Calculated properties

amorphous GeSe2, reaction Ge-Se + NH3 → Ge-NH2 + H-Se of one molecule with one Ge-Se bond, at one 2.4 Å bond picked as typical, with the attacked Ge bonded to 4 Se, and the leaving Se to 2 Ge at an angle of 101° to the bond; transition-state theory on r2SCAN+rVV10 (remark: not checked against measurements; a learned potential made the glass; the highest of 2 saddles; a higher saddle may lie on the way; no tunnelling or back reaction); lg A at 900 °C (prefactor A in s⁻¹, incl. ZPVE contribution): 13.4
Si40C44H60 model of a-SiC:H at 42 at% H, reaction Si-Si + H2S → Si-SH + H-Si of one molecule with one Si-Si bond, at one representative 2.47 Å bond, attacked Si coordinated to 3 C and 1 Si, leaving Si coordinated to 3 C and 1 Si at 101°, 110° and 119° to that bond; transition-state theory on r2SCAN+rVV10 (remark: not checked against measurements; the glass is a bond-switching model; no tunnelling or back reaction); lg A at 900 °C (prefactor A in s⁻¹, incl. ZPVE contribution): 13.5
Si2N2O (amorphous), reaction Si-O + H2S → Si-SH + H-O of one molecule with one Si-O bond, one typical bond, r = 1.61 Å, θ(Si–O–Si) = 163°, nearest neighbors of attacked Si: 1 O and 3 N, of leaving O: 2 Si; transition-state theory on r2SCAN+rVV10 (remark: not checked against measurements; a learned potential made the glass; other bonds change too; the highest of 2 saddles; includes the molecule's move from another atom, where it may react more easily; a higher saddle may lie on the way; no tunnelling or back reaction); lg A at 25 °C (prefactor A in s⁻¹, incl. ZPVE contribution): 12.2; log10 of the rate constant in s⁻¹ from the pre-reaction complex at 400 °C: -7.1; lg A at 400 °C (prefactor A in s⁻¹, incl. ZPVE contribution): 12.6; log10 of the rate constant in s⁻¹ from the pre-reaction complex at 900 °C: 1.4; lg A at 900 °C (prefactor A in s⁻¹, incl. ZPVE contribution): 12.7
MgSiO3 (amorphous), reaction Mg-O + H2 → Mg-H + H-O of one molecule with one Mg-O bond, site: one bond selected for low TS energy, length: 2.01 Å, attacked Mg neighbours: 4 O, leaving O neighbours: 1 Si + 3 Mg, angles to the bond at O: 88°, 91°, 122°; transition-state theory on r2SCAN+rVV10 (remark: not checked against measurements; a learned potential made the glass; other bonds change too; rough, as the saddle's unstable mode wasn't resolved; a higher saddle may lie on the way; no tunnelling or back reaction); lg A at 25 °C (prefactor A in s⁻¹, incl. ZPVE contribution): 12.4; lg A at 400 °C (prefactor A in s⁻¹, incl. ZPVE contribution): 12.6; lg A at 900 °C (prefactor A in s⁻¹, incl. ZPVE contribution): 12.6